| Formula | Space group | Method | Result |
|---|---|---|---|
| AgCdInS3 | Cm | r²SCAN+rVV10 | volume per atom 24.5 Å^3/atom |
| tetragonal Rb2NaVOF5 | I4mm, no. 107 | r²SCAN+U shifted to the HSE06 gap | direct-transition absorption onset at α = 1 × 10⁴ cm⁻¹ 6.49 eV; calculated optical absorption onset relative to E_g 2.30 eV; direct-transition absorption onset at α = 10 × 10⁴ cm⁻¹ 6.53 eV; direct contribution to the absorption coefficient at 589 nm 0.00 per μm; maximum theoretical PV efficiency for a 0.5-micrometer-thick absorber (direct absorption only) 0.0 % |
| tetragonal LaAu2GaGe | P4/nmm, no. 129 | r2SCAN | average La Bader charge 1.64 e; average Au Bader charge -1.00 e; average Ga Bader charge 0.37 e; average Ge Bader charge 0.00 e |
| YTeI | Pmmn | r²SCAN+rVV10 | effective hole mass for density of states calculations 1.2 m₀; effective density of states at the valence band edge at 300 K 3.3e+19 cm⁻³; E(VB) − E(VB−1) 0.15 eV |